Computed values

K4Mn5Fe3As8 [C222, orthorhombic] by DFT (r2SCAN) => ρ_calc 4.35 g cm⁻³, cohesive energy of the solid 3.36 eV per atom, DOS at the Fermi level 0.403 per eV per atom
KInTe2 [I4/mcm, tetragonal] by r²SCANh => enthalpy of formation -0.93 eV per atom
Tl2PbSnF6 [P1, triclinic] by r²SCAN+rVV10 => bulk elastic modulus 26 GPa
KGe2V3O9 [Cmcm, orthorhombic] by r²SCAN+U => gravimetric capacity when filled with Li 55 mAh/g, average lithium insertion voltage 0.74 V, maximum strain on full Li insertion 3.5 %
KPt2Al2 [I4/mmm, tetragonal] by DFT (r2SCAN) => ρ_calc 8.12 g cm⁻³, signed distance to the hull of all other phases (positive above) 202 meV/atom, cohesive energy of the solid 4.57 eV per atom, DOS at the Fermi level 0.40 per eV per atom
perovskite DyMnO3 by DFT (r2SCAN) => enthalpy of formation -3.06 eV per atom
Ba2CuPdO4 [P21/m, monoclinic] by DFT (r2SCAN) => magnetization M 0.00 μ_B/atom
Hf2NbN3 [P-3m1, trigonal] by DFT (r2SCAN) => enthalpy of formation -1.64 eV per atom